Task: estimate the hybrid DFT (HSE06) result for BaPdP (space group P63/mmc) (in the BaCuP lattice).
Answer: density of electronic states g(E) within roughly 0.2 eV on either side of the Fermi level 0.449 states/eV per atom

Task: estimate the r2SCAN+D3(BJ) result for ZnSb2S (space group R3m).
Answer: mass density 5.175 g cm⁻³, mean nearest-neighbour distance 2.569 Å, a 3.963 Å, c-axis lattice parameter 24.13 Å and average of the 3 shortest interatomic distances from the S site 2.321 Å

Task: estimate the DFT (r2SCAN) result for Ag2AlBS4 (space group I-4) (+1.5% biaxial strain in the (001) plane, other dimensions held).
Answer: total energy per atom referenced to zero strain 4.654 meV per atom and mean in-plane stress σ_∥ (positive = tensile) 2.550 GPa

Task: estimate the PET-OMat-S (machine-learned potential) result for copper germanium telluride (space group Imm2) (remark: without LO-TO splitting).
Answer: maximum zone-center phonon frequency (no LO-TO splitting) 208 1/cm

Q: What does DFT (LDA) give for NaLiK2S2 (space group C2)?
A: The calculated band gap is 2.22 eV.

Q: What does PBEsol+D3 give for BaS3 (space group Aea2)?
A: The minimum optical phonon frequency ω_min at the Γ point (imaginary modes negative) is 51.09 1/cm.

Q: What does hybrid DFT (HSE06) give for Ag2AuSn2 (space group P3m1) (under 3 GPa) (remark: doubtful: the cells may differ in a second way, such as a distortion that only some of them made, so their differences needn't come from the stated change; without LO-TO splitting)?
A: The maximum zone-center phonon frequency (no LO-TO splitting) is 160 1/cm.

Task: estimate the OFR2 result for Zr5TaC2N4 (space group P-6m2).
Answer: formation energy per atom -1.47 eV per atom